Calculated properties

We ran PBE on the NiZnSn2 (10-10) surface [P-3m1] (7.2 Å film) and found that its electron work function is 4.21 eV.